| crystal | space group | case | theory | remark | result |
|---|---|---|---|---|---|
| cubic Fe2GaAl | Fm-3m, no. 225 | neutral gallium vacancy, simulation box of 32 atoms | r2SCAN | doubtful | cell spin magnetic moment 34.74 μ_B |
| α′-gallium sesquisulfide | Cc, no. 9 | substitutional hafnium impurity at the gallium site (site 2 of 2), 1 of 12 replaced | PBEsol | - | cell spin magnetic moment 0.926 μ_B; maximum spin magnetic moment on a single atom 0.224 μ_B |
| Fr4OCl2 | I4/mmm | F substituting for O, 1 in 5 | r2SCAN | doubtful: the moment doesn't fit the electron count, so bands are partly filled on this k-mesh | cell spin magnetic moment 0.748 μ_B; maximum spin magnetic moment on a single atom 0.007 μ_B |
| akimotoite (MgSiO3) | R-3 | Cr substituting for Mg, 1 in 8 | r2SCAN+rVV10 | - | cell spin magnetic moment 4 μ_B; maximum spin magnetic moment on a single atom 3.327 μ_B |